Computed values

An O atom (bonded to 1 In and 3 Zn; 3.12 Å from the defect) at an O vacancy holding two H (charge +2; as one H on metal and a hydroxyl; the missing O was bonded to 3 Zn; nearest metals Zn at 1.8 Å, Zn at 2.2 Å, Zn at 2.5 Å, Zn at 3.2 Å and In at 3.7 Å) in a-InGaZnO₄ cooled at a rate of 270 × 10¹² K/s was studied in DFT (r2SCAN) (remark: such values missed their lab check; a learned potential made the glass), where its nuclear quadrupole coupling constant C_Q of ¹⁷O equals 0.49 MHz and its quadrupolar asymmetry parameter ηQ equals 0.65.